First-principles data

We ran r2SCAN+rVV10 on antipolar orthorhombic (Pbca) Hf0.5Zr0.5O2 with La on 6.25% of the cation sites, Ce on 3.12% of the cation sites and compensating vacancies on 1.56% of the O sites (stress-free, one quasi-random Zr15Hf14La2CeO63 cell) and found that its effective coordination number (ECN) of Ce is 6.8, its average bond length of Ce is 2.275 Å, its effective coordination number (ECN) of O is 3.3 and its average bond length of O is 2.148 Å.